Calculated properties

HfZrGe2O8 in I-4 / PBEsol (remark: doubtful) / hole conductivity effective mass (directional harmonic mean): 1.380 m₀
MnFe2 in Cmmm / LDA / net magnetic moment μ: 1.65 μB per atom
CdSc2SnO6 in P-6m2 / LDA / E_f: -2.51 eV per atom
TaWMoS6, two-dimensional (2D) nanosheet, +2.4% in-plane biaxial strain / PBEsol / lowest q = 0 optical phonon frequency ν_opt (minus sign if imaginary): 88.67 cm-1
Cr5B3 in I4/mcm, -3.6% uniaxial strain along [001], other dimensions held / PBEsol / average DOS within approximately ±0.4 eV of the Fermi level: 0.731 states/eV per atom
KBe2BO3F2 in R32, under an applied pressure of 5 GPa / PBEsol / dilatation ΔV/V: -16.29 %
Hf2TiNbN4 in Pmn21, under biaxial strain of -2% in the (001) plane / PBE / unit-cell edge length a: 3.001 Å / b-axis lattice constant: 10.60 Å / unit-cell parameter c: 5.356 Å / calculated density: 10.79 g/cm3 / ⟨d_NN⟩: 2.173 Å / shortest center-to-vertex distance in the Ti coordination polyhedron: 2.143 Å
CuAl3 in C2/m / r2SCAN / shortest distance between copper and a neighbouring atom: 2.653 Å
smithsonite (ZnCO3) in R-3c, at 15 GPa / PBEsol / unit-cell edge length a: 4.580 Å / unit-cell parameter c: 14.03 Å / calculated density: 4.900 g/cm3 / ⟨d_NN⟩: 1.433 Å / shortest center-to-vertex distance in the Zn coordination polyhedron: 2.032 Å / maximum distance from Zn to its first-shell neighbors: 2.032 Å; vs lab value: ZnCO3 (R-3c) at ambient pressure: density 4.42 g/cm³; ZnCO3 (calcite type (smithsonite), R-3c) at ambient pressure: a = 4.653, c = 15.025 Å (299 K, X-ray diffraction)
SrMgSe2 in R-3m, -0.75% biaxial strain in the (0001) plane / PBEsol / computed VBM–CBM gap: 2.15 eV
HfSTe, sheet, +2% biaxial strain in its plane / MS2 (remark: doubtful) / E_vac − E_CBM: 4.70 eV
L11 NiCu in R-3m / PBE / E_f: 0.03 eV per atom